{"compound": "Cd8Hg2TeS3Se6", "space_group": "Pm", "method": "GGA-PBEsol", "enthalpy of mixing ΔH_mix from the R3m end members Cd4HgS2Se3 and Cd4HgTe2Se3 [meV atom⁻¹]": 2.636}